Calculations on Ba1 Ir2 O6 Sr1 in P3m1, trigonal with rSCAN (remark: doubtful: it includes the strain energy of another functional's geometry) yield a ΔH_mix relative to BaIrO₃ (P63mc) and SrIrO₃ (P63mc) of 6.895 meV atom⁻¹.
Calculations on Sn at the Mn position (Sn_Mn) in Cu3Au-type Mn₃Ge (1/24 substitution) with r²SCAN+rVV10 yield a ΔE_sub of 1.00 eV.
Calculations on Li at the Zn position (Li_Zn) (site 4 of 5) in Mg3 S5 Se3 Zn5 in Pm, monoclinic (1/10 substitution) with r2SCAN (remark: doubtful) yield a total magnetization of the cell of 0.430 μ_B and a maximum local spin moment of 0.087 μ_B.
With PBEsol, we obtain for Al2 Sn2 Sr3(100) surface in Immm, orthorhombic (4.5 Å thick) an E_vac − E_F of 2.95 eV.
Calculations on neutral H at an interstitial site (Hᵢ) in Hf1 N4 Ti2 Zr1 in R3̄m, rhombohedral (32-atom simulation cell, with respect to the elemental phases) with r2SCAN yield a formation enthalpy of 1.79 eV.
With r²SCAN+rVV10, we obtain for a nanosheet of ordered WSe₀.₅Te₁.₅ in P2₁/m, monoclinic (2 ML) an average distance from each atom to its closest neighbor of 2.632 Å, a vertical distance between the top and bottom atoms of 10.64 Å and a mean layer spacing of 6.989 Å.
Calculations on a neutral H interstitial in Ta2WMoP4 in P-6m2 (32-atom cell) with r2SCAN yield a density of states within about 0.4 eV of the Fermi energy of 0.405 states/eV per atom.
With r2SCAN, we obtain for the neutral Se vacancy (V_Se) (next to 3 Sn) in a sheet of Se6 Sn2 Ta1 (calculated in a cell of 27 atoms) an E_vac − E_F of 5.32 eV.
Calculations on Pd4 W1(001) surface in I4/m, tetragonal (3.8 Å thick) with LDA (remark: doubtful: it includes the strain energy of another functional's geometry) yield a surface energy per unit area of 2.45 J/m^2.
With HSE06, we obtain for Ca2 O8 Sr1 V2 in C2/m, monoclinic a volume per atom of 13.4 Å^3/atom.
With r²SCAN+rVV10, we obtain for Co1 Cr1 Nb2 in P4/mmm, tetragonal (remark: doubtful: a missing or small moment may come from starting with too little spin, or none) a density of states within about 0.4 eV of the Fermi energy of 0.905 states/eV per atom.
With PBEsol, we obtain for a neutral Mo antisite on the Se site (Mo_Se) (3-fold site) in Chevrel phase CeMo₆Se₈ (calculated in a cell of 30 atoms) (remark: doubtful: the moment doesn't fit the electron count, so bands are partly filled on this k-mesh) a theoretical energy separation between the highest filled and lowest empty states of 0.000 eV.
Calculations on Cd1 S3 Zn2(101̄0) surface in P31m, trigonal (5.8 Å thick) with BLYP+D3 (remark: doubtful: it includes the strain energy of another functional's geometry) yield a surface energy per unit area of 0.77 J/m^2.
With r2SCAN, we obtain for Pd at the Ni position (Pd_Ni) (site 2 of 2) in Co1 Cu1 Ni2 Pt4 in P4mm, tetragonal (dopant: Pd, 12.5%) a density of states within about 0.4 eV of the Fermi energy of 0.916 states/eV per atom, a degree of spin polarisation around E_F of -49.94 %, a total magnetization of the cell of 19.93 μ_B and a maximum local spin moment of 2.179 μ_B.
Calculations on the (100) surface of Zr3GeO in Cmcm (7.0 Å film) with HSE06 (remark: doubtful: it includes the strain energy of another functional's geometry) yield a surface energy per unit area of 1.95 J/m^2.
With vdW-DF-C09, we obtain for Ag2 Co2 Cu1(112̄0) surface in R3m, rhombohedral (8.0 Å thick) an E_vac − E_F of 4.12 eV.
Calculations on a neutral Ba interstitial in BaSrPd2Ga2 in P-3m1 (24-atom cell) with HSE06 yield a density of states within about 0.4 eV of the Fermi energy of 0.519 states/eV per atom.
Calculations on Sc at the Pt position (Sc_Pt) in L12 Pt₃Ag in Pm3̄m, cubic (1/24 substitution) with r2SCAN yield a ΔE_sub of -3.50 eV.
With HSE03, we obtain for Cs2 Pd1 S2(110) surface in Cmc2₁, orthorhombic (10.6 Å thick) a valence band maximum below the vacuum level of 2.24 eV.
With HSE06, we obtain for ordered PdIn₀.₅Ga₀.₅(112̄0) surface in P6₃/mmc, hexagonal (8.3 Å thick) an E_vac − E_F of 4.41 eV.
Calculations on Au at the Zn position (Au_Zn) (12-fold site) in N1 Zn3 Zr3 in Fd3̄m, cubic (1/12 substitution) with PBEsol yield a density of states within about 0.4 eV of the Fermi energy of 0.653 states/eV per atom.
With r²SCAN+D3(BJ), we obtain for Hf1 Te8 Ti2 Zr1 in C2/m, monoclinic an average distance between Zr and its 6 nearest neighbours of 2.877 Å and an average distance between Hf and its 6 nearest neighbours of 2.856 Å.
Calculations on Cs1 Nb1 Te4 Tl2(001) surface in I4̄2m, tetragonal (18.0 Å thick) with LDA (remark: doubtful: it includes the strain energy of another functional's geometry) yield a surface energy per unit area of 0.15 J/m^2.
With r2SCAN, we obtain for Au3 Ga6 Sr2(101̄0) surface in P6̄2m, hexagonal (6.8 Å thick) a surface energy per unit area of 0.88 J/m^2.
Calculations on N1 Ni6 Zn2(111) surface in Fm3̄m, cubic (16.6 Å thick) with r2SCAN yield a surface energy per unit area of 1.88 J/m^2.
With PET-OMat-S (machine-learned potential), we obtain for As1 C2 P1 Ti4 in P6̄m2, hexagonal a c44 of 156.0 GPa, a ν_VRH of 0.234, a polycrystalline longitudinal sound velocity of 7.891 km s⁻¹, a shear sound speed (polycrystalline) of 4.649 km s⁻¹ and a Debye temperature (elastic) of 652.6 K.
With HSE06, we obtain for a nanosheet of Pt1 S6 Sn1 Ta1 in Cm, monoclinic (1-layer) a density of states within about 0.2 eV of the Fermi energy of 0.281 states/eV per atom.
Calculations on vanadium at the Mo position in Cu1 Mo1 in P4/mmm, tetragonal (1/16 substitution) with LDA yield a density of states within about 0.4 eV of the Fermi energy of 0.689 states/eV per atom.
Calculations on the (100) surface of CaSc2Pd2 in P4/mbm (11.7 Å film) with r2SCAN yield a surface energy per unit area of 1.14 J/m^2.
With PBEsol, we obtain for Al6 La2 Pt1 Si4(101̄1) surface in R3̄m, rhombohedral (10.8 Å thick) an E_vac − E_F of 3.61 eV.
Calculations on ordered InP₀.₅Sb₀.₅(110) surface in Amm2, orthorhombic (6.4 Å thick) with HSE06 yield a density of states within about 0.2 eV of the Fermi energy of 0.327 states/eV per atom.
Calculations on Al5 Ru6 W1(010) surface in Cmmm, orthorhombic (12.7 Å thick) with HSE06 yield a theoretical electronic band gap of 0.00 eV.